Simulation summary

r²SCAN-D4//ωB97X-D3(BJ) run on prereaction complex for the ligand exchange TaCl5(g) + SiH3N(CH3)2(g) → Ta(N(CH3)2)Cl4(g) + SiH3Cl(g), multiplicity = 1 (remark: not checked against measurements) finished: H(298 K) − ΣH(free reactants, 298 K) = -72.7 kJ mol⁻¹
r²SCAN run on amorphous InGaZnO_x (In/Ga/Zn molar ratio 5/1/3), O atom (bonded to 2 In, 1 Ga and 1 Zn; 2.48 Å from the defect) at interstitial H (charge -1; as H on metal; nearest metals In at 1.8 Å, Zn at 1.9 Å, In at 2.7 Å, Zn at 2.8 Å and Zn at 3.6 Å) (remark: such values missed their lab check; a learned potential made the glass; usually not the lowest form at this charge) finished: C_Q(¹⁷O) = -2.83 MHz, η (EFG) = 0.54
r²SCAN+rVV10 run on amorphous HfO2 with 6.7 OH/nm², reaction Hf(NMe2)4 → HfC8H24N4(H)* (in which the surface's O-H bond parts, with what it took from the surface in brackets; Hf(NMe2)4 = tetrakis(dimethylamido)hafnium) at a full inhibitor layer of bis(dimethylamino)dimethylsilane (bound by SiMe2(NMe2)2 + H* → SiC4H12N* + C2H7N; 1.7 per nm²), 1.19 nm² supercell (remark: not checked against measurements; a product has no bond to the surface, and might desorb; one patch of a glass that a learned potential made) finished: ΔE_r for forming the adsorbed products from the non-interacting reactants = -0.34 eV
r²SCAN+rVV10//rev-vdW-DF2 run on surface step HCOOH* + O* → HCOO* + OH* on the (110) face of tungsten (remark: not checked against measurements) finished: reaction energy for separately adsorbed reactants and products = 0.17 eV
r²SCAN+rVV10 run on GaMe3 adsorbed on bare Mo(110), coverage 0.89 per nm², intact (remark: at best metastable, as a reacted form is lower in r2SCAN+rVV10) finished: total Bader charge summed over the adsorbate atoms, net of nuclear charge = -0.53 e, adsorption-induced work function change = -0.66 eV
PBE0-D3(BJ)//ωB97X-D3(BJ) run on gas-phase dissociative ionization e⁻ + AlCl(NMe2)2 → Al(NMe2)2 + Cl⁺ + 2 e⁻ (remark: not checked against measurements) finished: reaction threshold energy from thermochemistry at 0 K = 18.09 eV
PBE0-D3(BJ) on r²SCAN+rVV10 geometries run on amorphous SiO2 containing one OH for every six silicon atoms (simulated as Si36O75H6), reaction Si-O + H2O → Si-OH + H-O of one molecule with one Si-O bond, bond with the minimum transition-state energy among those sampled (remark: barely checked against measurements; the glass is a bond-switching model; probably about 0.2 eV too low, to judge by coupled cluster on molecules) finished: activation energy relative to the molecule's lowest-energy state next to the bond = 0.71 eV
r²SCAN-D4//ωB97X-D3(BJ) run on dissociative electron attachment to gas-phase Mo(O)HCl yielding Mo(O)H⁻ + Cl (remark: not checked against measurements; a ground state's spin is unsure) finished: reaction threshold energy from thermochemistry at 0 K = 3.43 eV